barium strontium nickel oxide (BaSrNi₂O₆) (P6̄m2, no. 187) | r2SCAN+U+rVV10 | formation energy from the elements: -1.86 eV/atom
sodium tantalum tungsten boride (NaTaWB₆) (Pbam, no. 55) | r²SCAN | formation energy from the elements: -0.32 eV/atom
YSiCl (P-3m1) | r2SCAN+rVV10 | formation energy from the elements: -1.58 eV/atom
CdSbSe₂I (C2/m, no. 12) | r2SCAN+rVV10 | formation energy from the elements: -0.51 eV/atom
intermetallic Ta₂ReRu (Fm3̄m, no. 225) | r²SCAN | formation energy from the elements: -0.44 eV/atom
AgP8I (P-1) | r²SCAN | formation energy from the elements: -0.04 eV/atom
Pb3GeBr8 (R-3m) | vdW-DF3-opt2 | formation energy from the elements: -0.80 eV/atom
Mo₃Se₂S₄ (Amm2, no. 38) | r2SCAN+rVV10 | formation energy from the elements: -0.88 eV/atom
intermetallic ZrNb₇ (P4/mmm, no. 123) | r²SCAN | formation energy from the elements: 0.05 eV/atom
SrZnNF (R3̄m, no. 166) | r²SCAN | formation energy from the elements: -1.77 eV/atom
Os₃O₃Br₄Cl₂ (Immm, no. 71) | optB86b-vdW | formation energy from the elements: -0.63 eV/atom
RbPt2Be2 (I4/mmm) | r²SCAN | formation energy from the elements: -0.22 eV/atom
CsSnF₃ (cesium tin fluoride) (R3m, no. 160) | rev-vdW-DF2 | formation energy from the elements: -2.60 eV/atom
potassium copper thorium sulfide (KCuThS₃) (Cmcm, no. 63) | r²SCAN | formation energy from the elements: -1.69 eV/atom
cerium zirconium oxide (CeZr₂O₆) (Pca2₁, no. 29) | GGA-PBEsol | formation energy from the elements: -3.48 eV/atom
CuInSnS₄ thiospinel (Imma, no. 74) | r²SCAN | formation energy from the elements: -0.59 eV/atom
intermetallic Li₆Pt₇Al₁₆ (R3̄m, no. 166) | r²SCAN | formation energy from the elements: -0.78 eV/atom
La3PdAl3Ge2 (P-62m) | GGA-PBE | formation energy from the elements: -0.75 eV/atom
YTeI (Pmmn) | r2SCAN+rVV10 | formation energy from the elements: -1.65 eV/atom
gamma-lanthanum metaborate | HSE | formation energy from the elements: -2.88 eV/atom
intermetallic Mg₅Ga₂Pb (I4/mcm, no. 140) | r²SCAN | formation energy from the elements: -0.12 eV/atom
Mg(IO₃)₂ (magnesium iodate) (P3, no. 143) | r2SCAN+rVV10 | formation energy from the elements: -1.02 eV/atom
sodium platinum hydride (NaPt₂H₆) (P4/mmm, no. 123) | r²SCAN | formation energy from the elements: -0.20 eV/atom
Li2SeCl6 (P312) | r2SCAN+rVV10 | formation energy from the elements: -1.18 eV/atom